RhCo4 (space group I4/m) was studied in HSE06, where its net moment equals 1.76 μB/atom. Within HSE06, Ti5Al2 (space group C2/m) (at 12 GPa) is found to have a volume of 15.2 Å³/atom. Within PBEsol, Ca2Ga2O5 (space group Fmmm) (remark: doubtful) is found to have a hole mass (harmonic mean over directions) of 1.386 m_e. Within r2SCAN, HfW (space group Fd-3m) is found to have a volume of 18.1 Å³/atom. Pt2AgAu (space group P2/m) (+2% biaxial strain in the (001) plane) was studied in WC, where its density of states within about 0.2 eV of the Fermi level equals 0.582 states/eV per atom and its mean Fermi velocity equals 5.336 10⁵ m/s. Ba2LaNbO6 (space group C2/m) (+2% uniaxial strain along [010]) was studied in PBEsol, where its calculated smallest direct gap equals 3.251 eV. Rb2ThPbS4 (space group P2/m) was studied in MACE-MPA-0+D3(BJ) (machine-learned potential), where its bulk modulus equals 35 GPa. Within r2SCAN, MnFe3 (space group P63/mmc) is found to have a volume of 13.0 Å³/atom. Li3NbSe2Te2 (space group Cmm2) was studied in SevenNet-0 (machine-learned potential), where its lowest optical phonon at the zone centre (negative if imaginary) equals 44.76 cm⁻¹. Within PBEsol, Sc2Te3 (space group Immm) (remark: doubtful: the k-points may have missed a band edge, or a crossing of bands) is found to have a mean linear thermal expansion coefficient at 300 K of 14.90 10⁻⁶/K and a mean Grüneisen parameter at 300 K of 1.133. Within r2SCAN, RbLiSnCl6 (space group P312) (+1.6% biaxial strain in the (0001) plane, other dimensions held) is found to have a lowest optical phonon at the zone centre (negative if imaginary) of 46.38 cm⁻¹. Within r2SCAN, SnS2 (space group P21) is found to have an energy of formation of -0.36 eV/atom. As measured, SnS2 (P-3m1) has a formation enthalpy of -153.6 kJ/mol (298 K).